Calculated properties

At the ωB97X-D3(BJ) level, MoH(O)<sub>2</sub>I + H<sub>2</sub> → MoH<sub>2</sub>(O)<sub>2</sub> + HI (gas-phase protonolysis) shows an entropy change of the reaction at 298 K and 1 bar of 16.8 J/(mol K) and a zero-point energy correction to the reaction enthalpy of 3.7 kJ mol⁻¹. According to ωB97X-D3(BJ), the gas-phase oxidative addition IrCp + HCl → IrHCpCl has an entropy change of the reaction at 298 K and 1 bar of -166.1 J/(mol K) and a zero-point energy correction to the reaction enthalpy of 13.0 kJ mol⁻¹.